DFT results

crystal & functional & remark & work of separation [J/m²] & work of adhesion (at most twice the metal's surface energy) [J/m²] & contact angle [degrees] \\
\hline
Pd(001) on KTaO$_{3}$(110) & r2SCAN+rVV10 & this method failed a lab check: a work of adhesion's change between two substrates & 1.07 & 1.07 & 119 \\
Pt(111) on TaN-ended Ta2N(−12−11) (ε-Fe2N structure) & r2SCAN+rVV10 & this method failed its lab check & 5.01 & 4.20 & 0 \\